Calculations on the reaction Ru(C6H6)(chd)* → Ru(cyclo[CH2CHCHCHCHCH])(C6H6)* + H* on Al-terminated RuAl(100) precovered with 22.3 Ru per nm² (1.61 nm² cell, chd: 1,3-cyclohexadiene) with optB88-vdW//rev-vdW-DF2 (remark: the same calculation in rev-vdW-DF2 missed its lab check on clean surfaces' barriers; the barrier may be far too high, as the path may not begin at the reactant's lowest pose; the saddle has no imaginary mode on a rigid slab; the program warned about an electronic state; the search may have missed a lower arrangement of the layer; DFT didn't follow the whole path) yield an energy of the transition state relative to the gas-phase reactant of -5.20 eV.

Calculations on one impact of a neutral 25 eV O atom on bare Ru(0001) (incident along the normal, aimed at a point 0.1 Å from the highest Ru atom, on a line that passes 0.10 Å from Ru at the top and 1.48 Å from Ru 2.0 Å below the top, slab at 0 K, depths below the host's highest atom, negative above it) with r2SCAN molecular dynamics (remark: the pseudopotentials make the closest collision's repulsion too high; one trajectory, not a mean) yield a distance from the projectile to its nearest atom (at 22.3 fs) of 2.72 Å.

Calculations on Cl randomly substituted for Rh in cubic AlRh [#221] (concentration 24% on the rhodium sublattice, 11.8 per 100 sites overall) with DFT (PBEsol) (remark: the lattice partly rebuilt itself on relaxing; a cell changed shape, which a film might not allow; not fully relaxed) yield a typical distance from Cl to the nearest Cl of 2.89 Å, a typical distance from Cl to the nearest Rh of 2.53 Å, a typical distance from Cl to the nearest Al of 2.32 Å, a typical distance from Rh to the nearest Rh of 2.92 Å, a typical distance from Rh to the nearest Al of 2.48 Å and a typical distance from Al to the nearest Al of 2.83 Å.

With PBE0-D3(BJ) on r2SCAN+rVV10 geometries, we obtain for the reaction Al-N + H2S → Al-SH + H-N of one molecule with one Al-N bond in non-crystalline AlN (single representative site, r(Al–N) = 1.9 Å, 4 N on the attacked Al, 4 Al on the leaving N, angles to the bond 112°/116°/121°) (remark: the same calculation in r2SCAN+rVV10 missed its lab check on reaction energies; a learned potential made the glass; other bonds change too; the search is unsure in glasses with a metal; the molecule falls apart with no barrier; the attacked bond doesn't fully break) a reaction energy (from the free gas and the empty glass, negative if favourable) of 2.91 eV.

Calculations on adsorbed MoO2Br2 on the Si-terminated (110) surface of Mo3Si at a preadsorbed Si coverage of 8.9 atoms nm⁻² (surface cell area 1.35 nm²) with RPBE//rev-vdW-DF2 (remark: the same calculation in rev-vdW-DF2 missed its lab check on clean surfaces; it may split as it lands) yield a change in adsorption energy from the clean surface (positive if weaker) of 0.42 eV.

Calculations on the reaction Sn(NMe3)* + NMe3(g) → Sn(NMe3)2* at a top Sn atom (originally bonded to 6 F) on SnF4(001) (1.65 nm² cell) with r2SCAN+rVV10 (remark: not checked against measurements; a state may be metastable) yield a reaction energy of the ligand's uptake of 0.58 eV.

With RPBE//r2SCAN+rVV10, we obtain for the reaction Ni* + 3 CO(g) → Ni(CO)3(g) at the added Ni atom (originally bonded to 3 Ni) on adatom on Ni(111) (1.30 nm² surface cell) (remark: not checked against measurements) an overall reaction energy per atom removed of -2.59 eV.

Calculations on the elementary step Al(dmap)(CH3)* → Al(CH3)* + dmap* on Ni2Al3(10-11) (Al termination) (dmap: 1-dimethylamino-2-propoxide) with rev-vdW-DF2 (remark: DFT didn't follow the whole path) yield a Al-N distance in the transition state (breaking bond) of 2.17 Å, a magnitude of the transition state's imaginary frequency (rigid slab) of 43 cm-1 and a zero-point correction to the forward barrier of -0.03 eV.

Calculations on cubic Al2Pt [#225] (fluorite lattice, stretched by the same strain in all directions in the (110) plane, thickness free to change) with r2SCAN meta-GGA (remark: past the first instability in r2SCAN) yield a lowest phonon frequency (over a small supercell's wavevectors without the translations, negative if imaginary, at 4% biaxial strain) of -0.87 THz and a lowest phonon frequency (over a small supercell's wavevectors without the translations, negative if imaginary, at 4.5% biaxial strain) of -1.44 THz.

With r2SCAN-D4/SMD//B3LYP-D4, we obtain for the Zr(OH)3-NH2 + HCl reaction in water (Zr–N cleavage, cluster model of an oxidized Zr nitride surface) (3 extra explicit H2O, [preassociated etchant] = 1 M, via initial coordination of the entering group to the metal) (remark: this method missed its lab check; the change with temperature is unreliable; the metal has fewer neighbors than in many solids, so may react far more easily than its film; the metal may hold too few waters; ωB97M-V's barriers on metals are below measured ones) a log10 of the Eyring rate per bond in s⁻¹ (80 °C, 1 mol/L of preassociated etchant) of 5.3.

Calculations on a surface O atom (bonded to H and 2 La, and to Al of the adsorbate; donating an H bond to O; 0.1 Å above the adsorbate-free surface's top heavy atom) beside the adsorbed product of the step O-H* + AlMe2(OiPr) → O-AlMe(OiPr)* + CH4 on hydroxylated (0001) surface of hexagonal La2O3 with 10.0 OH groups per nm² (at a coverage of 0.83/nm²) with PBEsol ΔSCF on r2SCAN+rVV10 geometries (remark: its lab check passed, but had no case like this; one of several forms of this termination; the surface is metastable, as it has a lower form; the product may have lower forms; a little less sure, as it converged slowly) yield a core-level O 1s binding energy (from the vacuum level of the adsorbate-free surface, calibrated to one measured line) of 535.16 eV.

Calculations on a Ga atom (bonded to 4 O; 2.79 Å from the defect) at an O vacancy (charge +2; the missing O was bonded to 1 Ga and 2 Zn; nearest metals Zn at 2.5 Å, Zn at 2.5 Å, Ga at 2.8 Å, Ga at 3.1 Å and Ga at 3.4 Å) in a-GaZnO (Ga:Zn = 1:1) with LAK on r2SCAN geometries (remark: such values missed their lab check; a learned potential made the glass; includes a lasting rearrangement of the glass) yield a quadrupole coupling C_Q of ⁷¹Ga of -19.3 MHz.

With HSE06-D3(BJ)//r2SCAN+rVV10, we obtain for the reaction Ge2H6(g) → GeH3* + GeH3* (dissociative adsorption; the two halves go to facing atoms of two dimer rows) at whichever two nearby dimer atoms give the lowest path (bare Si and bare Si) on clean strained Si(001)-(2×1), ε∥ = +1.5% (2.44 nm² surface cell) (remark: not checked against measurements) an adsorption energy before reaction (negative if bound) of -0.90 eV.

With HSE06 hybrid DFT, we obtain for an As vacancy near the heterointerface of In0.5Al0.5As grown pseudomorphically on In0.5Ga0.5As(001) (distance into In0.5Ga0.5As from interface 1: 6.6 Å, first coordination shell of 2 Ga and 2 In) (remark: one site in one model; not converged with the cell's size; this method missed its lab check) an effective correlation energy U (charge 0) of -0.09 eV and an effective correlation energy U (charge -1) of 0.48 eV.

Calculations on the Mg_B–H_i complex in hexagonal BN (at the measured lattice, charge -1, spin 1/2, about Cs symmetry, nucleus: N with 3 B at 1.44 to 1.49 Å, 4.17 Å from the atom with the most spin, mean of 2 alike) with r2SCAN on HSE06 geometries (remark: this charge is never the stable one; in a test radical the isotropic part was over 25% off the all-electron value) yield an isotropic ¹⁴N hyperfine coupling a of 0.79 MHz and an axial ¹⁴N hyperfine coupling b (A∥ = a + 2b) of 0.16 MHz.

With HSE06 hybrid DFT, we obtain for interstitial molecular O2 in amorphous indium gallium oxide (In:Ga = 3:1) (void-adjacent site, where it sits as a triplet O2 molecule at charge 0, O–In bonds of 2.36 and 2.50 Å) (remark: a learned potential made the glass; not checked against measurements, and a related check on crystals missed; one site in one model; includes a lasting rearrangement of the glass) a transition level below conduction band (-1/-2) of 0.28 eV.